Simulation summary

VWTiC₃ (P3m1) / SevenNet-l3i5 (machine-learned potential) (remark: without LO-TO splitting) / top optical phonon 690 cm-1
baria (P6₃/mmc) / HSE06 / theoretical band gap 3.48 eV; vs measured: BaO (rocksalt, Fm-3m): band gap = 4.0 eV
RuBaAs (P4/nmm), +1% biaxial strain parallel to (001) / r2SCAN / density of states within about 0.2 eV of the Fermi level 0.596 states/eV per atom / energy relative to the unstrained cell 2.218 meV/atom / mean in-plane stress, positive in tension 1.226 GPa
TlRhTiMg (F4̄3m) / PBEsol (remark: doubtful) / static permittivity 44.5
ZnAg₂ (I4/mmm), +1.2% biaxial strain parallel to (100) / PBEsol / density of states within about 0.2 eV of the Fermi level 0.282 states/eV per atom / mean Fermi velocity 11.48 10⁵ m/s
WVNb (I4mm) / PBEsol / volume 15.3 Å³/atom
Na₃PSe₃S (R3m) / PBEsol (remark: doubtful) / static permittivity 11.0
Ga₂Gd₆CO (Fm3̄m) / PBEsol / bulk modulus 83 GPa